Calculated properties

tetragonal Hf₂PdCu₃ [P4mm]
functional: LDA
electronic DOS in a window of about ±0.2 eV centered on the Fermi energy: 0.456 states/eV per atom

TaRuO4 [Cmmm]
functional: AM05
electronic DOS in a window of about ±0.2 eV centered on the Fermi energy: 0.686 states/eV per atom
highest spin moment of any atom: 0.000 μ_B